| Formula | Symmetry | Theory | Mean atomic volume [Å^3/atom] |
|---|---|---|---|
| Ca2RhSnO6 | P21/c, no. 14 | r2SCAN | 11.9 |